First-principles data

We ran r²SCAN on a Mg-on-Si substitution paired with a vacancy on the O sublattice in low quartz (silica) (net spin 0 μB at charge 0 and 1 μB at charge -1, in a metastable form at charge -1) (remark: from an extrapolated curve; such values missed their lab check) and found that its E_rel (q = -1, from the q = 0 geometry) is 3.35 eV.
When Al- and Ta-codoped o-ZrO₂ (Pca2₁), Al at 6.25% and Ta at 6.25% of the cation sublattice ((001) film at -2% biaxial strain, one quasi-random Zr28Al2Ta2O64 cell, uniform polarization reversal through the tetragonal structure) is calculated with r²SCAN+rVV10 (remark: this method missed its lab check; real films switch at far lower fields), the ideal coercive field from the steepest point of the switching energy profile, forward is 8.8 MV/cm and the ideal coercive field from the steepest point of the switching energy profile, backward is 10.9 MV/cm.
We ran r²SCAN+rVV10 on the reaction Si-C + HCl → Si-Cl + H-C of one molecule with one Si-C bond in H-containing amorphous SiOCN (11 at.% H, simulated as Si₄₀O₄₀N₁₈C₁₀H₁₄) (at one 2.03 Å bond picked for a low transition state, with the attacked Si bonded to 1 O, 1 N and 2 C, and the leaving C to 4 Si at angles of 99°, 115° and 116° to the bond) (remark: this method missed its lab check on reaction energies; the glass is a bond-switching model) and found that its ΔG of reaction at 25 °C, 1 bar per gas is 0.60 eV, its ΔG of reaction at 400 °C, 1 bar per gas is 1.22 eV and its ΔG of reaction at 900 °C, 1 bar per gas is 2.02 eV.
When the band of the C-H stretch of CH bonded to two C and Hf (8 modes per cell) at the reacting site after the step Si-H* + Hf(MeCp)2Me(OMe) → Si-Hf(MeCp)2(OMe)* + CH4 on Si(100)-(2×1)-H phase with all dimers doubly occupied as H–Si–Si–H (1.2 nm² cell) is calculated with PBEsol (remark: not checked against measurements; the product may have lower forms; rough, from few k-points), the integrated IR absorption intensity per cell, summed over both in-plane polarisations is 22 km/mol.